First-principles data

Task: estimate the SG4 result for orthorhombic Y₂GeSb(001) surface (Cmcm) (4.1 Å slab).
Answer: valence band maximum below the vacuum level 3.31 eV

Task: estimate the DFT-r2SCAN result for the (110) surface of CaGaI3 (C2/m) (19.4 Å film).
Answer: valence band maximum below the vacuum level 6.05 eV

Task: estimate the DFT-PBEsol result for Cl-site Se (SeCl) in a sheet of ZrBrCl (12.5% Se doping) (remark: doubtful).
Answer: valence band maximum below the vacuum level 4.51 eV

Q: What does DFT-HSE06 give for the (010) surface of Sr2InReO6 (P21/c) (8.6 Å film)?
A: The valence band maximum below the vacuum level is 4.89 eV.

Task: estimate the DFT-HSE06 result for monoclinic AgZnInSe₃(010) surface (Cm) (8.3 Å slab).
Answer: valence band maximum below the vacuum level 6.16 eV

Task: estimate the DFT-r2SCAN result for trigonal Al₄PAs₃(112̄0) surface (P3m1) (6.0 Å slab).
Answer: valence band maximum below the vacuum level 5.78 eV

Task: estimate the DFT-HSE06 result for orthorhombic TlCuHfS₃(110) surface (Cmcm) (3.5 Å slab).
Answer: valence band maximum below the vacuum level 4.97 eV

Task: estimate the DFT-r2SCAN result for Ruddlesden–Popper NaLaTiO₄(100) surface (9.4 Å slab).
Answer: valence band maximum below the vacuum level 4.96 eV

Task: estimate the DFT-PBEsol result for the (010) surface of GaAlNSb (Cc) (7.5 Å film).
Answer: valence band maximum below the vacuum level 4.48 eV

Task: estimate the DFT-r2SCAN result for monoclinic RbFeS₂(001) surface (C2/c) (9.5 Å slab).
Answer: valence band maximum below the vacuum level 4.78 eV

Task: estimate the PBEsol+D3(BJ) result for Br-site Se (SeBr) in a sheet of LaBrI₂ (1 out of 8).
Answer: valence band maximum below the vacuum level 6.15 eV

Q: What does PBEsol+D3(BJ) give for a 2D sheet of rhombohedral CdCl₂ (R3̄m) (1-layer-thick film)?
A: The valence band maximum below the vacuum level is 8.02 eV.

Q: What does DFT-HSE06 give for orthorhombic CuInTe₂(100) surface (Pmn2₁) (11.0 Å slab)?
A: The valence band maximum below the vacuum level is 5.15 eV.

Task: estimate the DFT-PBEsol result for a sheet of ScOBr.
Answer: valence band maximum below the vacuum level 7.24 eV

Q: What does HISS give for monoclinic KGeF₂Cl(010) surface (P2₁/m) (8.8 Å slab)?
A: The valence band maximum below the vacuum level is 7.09 eV.

Q: What does r2SCAN+D4 give for a 2D sheet of hexagonal Te₂Se (P6₃mc) (2 ML) (remark: doubtful)?
A: The valence band maximum below the vacuum level is 5.86 eV.

Q: What does DFT-PBEsol give for orthorhombic SrCO₃(110) surface (Ama2) (10.7 Å slab)?
A: The valence band maximum below the vacuum level is 5.70 eV.

Q: What does DFT-HSE06 give for monoclinic Bi₃SbTe₆(010) surface (P2₁/m) (4.3 Å slab)?
A: The valence band maximum below the vacuum level is 5.30 eV.

Task: estimate the r2SCAN+D3(BJ) result for a sheet of Hf3Pt2Se10 (C2/m) (1 layer).
Answer: valence band maximum below the vacuum level 5.64 eV

Q: What does DFT-HSE06 give for rhombohedral CsAuF₆(112̄0) surface (R3̄m) (16.1 Å slab)?
A: The valence band maximum below the vacuum level is 10.39 eV.

Q: What does SG4 give for orthorhombic CuGa₂AsSe₂(100) surface (Cmc2₁) (11.9 Å slab)?
A: The valence band maximum below the vacuum level is 4.49 eV.

Task: estimate the r2SCAN+rVV10 result for monoclinic Ag₂Cr₂SiS₆(010) surface (C2/m) (10.2 Å slab) (remark: not the ground state).
Answer: valence band maximum below the vacuum level 5.42 eV

Q: What does HSE06@PBE give for antifluorite Li₂S(110) surface (Fm3̄m) (16.0 Å slab)?
A: The valence band maximum below the vacuum level is 6.10 eV.

Task: estimate the DFT-PBEsol result for tetragonal Ga₂Te₅(101) surface (I4/m) (15.4 Å slab).
Answer: valence band maximum below the vacuum level 5.09 eV

Q: What does DFT-PBEsol give for the (001) surface of Cd3O2Cl2 (P21/c) (11.9 Å film)?
A: The valence band maximum below the vacuum level is 6.41 eV.

Task: estimate the DFT-r2SCAN result for monoclinic Cd₂Mn₃O₈(110) surface (C2/m) (5.0 Å slab) (remark: not the ground state).
Answer: valence band maximum below the vacuum level 5.73 eV

Task: estimate the DFT-r2SCAN result for monoclinic CsKO(001) surface (C2/m) (20.3 Å slab).
Answer: valence band maximum below the vacuum level 1.76 eV

Q: What does r2SCAN-L give for rhombohedral Na₄AgI₅(112̄0) surface (R3̄m) (4.5 Å slab)?
A: The valence band maximum below the vacuum level is 5.52 eV.

Task: estimate the EV93 result for rhombohedral CsLuTe₂(112̄0) surface (R3̄m) (6.6 Å slab).
Answer: valence band maximum below the vacuum level 3.50 eV

Q: What does DFT-r2SCAN give for monoclinic Rb₃LaCl₆(010) surface (C2/m) (12.0 Å slab)?
A: The valence band maximum below the vacuum level is 7.31 eV.

Q: What does HISS give for monoclinic Cd₄HgS₄Se(010) surface (Cm) (4.2 Å slab)?
A: The valence band maximum below the vacuum level is 6.71 eV.

Task: estimate the DFT-HSE06 result for tetragonal TaO₂(110) surface (I4₁/a) (6.8 Å slab).
Answer: valence band maximum below the vacuum level 4.68 eV